Computed values

- clean W(110) surface, reaction ZrCp(NMe2)3 → C11H22N3Zr* + H* (by C-H scission; ZrCp(NMe2)3 = (cyclopentadienyl)tris(dimethylamido)zirconium) at a full inhibitor layer of (dimethylamino)trimethylsilane (bound by SiMe3(NMe2) → SiC5H14N* + ½ H2; 2.0 per nm²), lateral cell area: 1.48 nm²: r²SCAN+rVV10 (remark: not checked against measurements) saddle-point energy relative to the isolated reactants 0.72 eV, activation barrier from the adsorbed state 1.49 eV, change in transition-state energy on inhibition, inhibited minus uninhibited, most favourable site on each surface 4.24 eV
- pristine TiN(100), reaction [C7H8N]* + MoCl5 → Cl* + [C7H8N]MoCl4* at a full inhibitor layer of p-toluidine (bound by toluidine → C7H8N* + ½ H2; 5.6 per nm²), less one molecule per cell,, lateral cell area: 1.78 nm²: rev-vdW-DF2//r²SCAN+rVV10 (remark: not checked against measurements; the top may be a constrained point on the way into the layer; the top of the way in, as none of the reaction's own was located) saddle-point energy relative to the isolated reactants 1.12 eV
- bare Ru(0001), reaction MoO2(acac)2 → MoO2(acac)* + acac* (MoO2(acac)2 = bis(acetylacetonato)dioxomolybdenum), 1.57 nm² cell: optB88-vdW//r²SCAN+rVV10 (remark: r2SCAN+rVV10 missed its lab check on barriers; a higher saddle may lie on the way; an unconfirmed saddle) saddle-point energy relative to the isolated reactants -2.54 eV
- clean amorphous HfO₂, reaction HfCp(NMe2)3 → Hf(C5H5)(NMe2)2* + NMe2* (HfCp(NMe2)3 = (cyclopentadienyl)tris(dimethylamido)hafnium), lateral cell area: 1.19 nm²: optB88-vdW//r²SCAN+rVV10 (remark: r2SCAN+rVV10 missed its lab check on barriers; one patch of a glass that a learned potential made) saddle-point energy relative to the isolated reactants -2.69 eV
- amorphous SiO2 with 4.1 OH per nm², reaction [C8H17O3P]H* + MoO2Cl2 → [C8H17O3P]MoO2Cl* + HCl at a full inhibitor layer of octylphosphonic acid (bound by OctPO3H2 + OH* → PC8H18O3* + H2O; 4.1 per nm²), 1.45 nm² cell: r²SCAN+rVV10 (remark: not checked against measurements; an unconfirmed saddle; one patch of a glass that a learned potential made; the slab has a lower form) saddle-point energy relative to the isolated reactants 0.29 eV, activation barrier from the adsorbed state 0.82 eV
- clean Cu(111) surface, reaction [C2H3O2]* + Hf(OiPr)4 → OiPr* + [C2H3O2]Hf(OiPr)3* (Hf(OiPr)4 = tetraisopropoxohafnium) at a full inhibitor layer of acetic acid (bound by AcOH → C2H3O2* + ½ H2; 6.7 per nm²), less one molecule per cell,, lateral cell area: 1.48 nm²: r²SCAN+rVV10 (remark: not checked against measurements; an unconfirmed saddle) saddle-point energy relative to the isolated reactants -0.33 eV, activation barrier from the adsorbed state 0.57 eV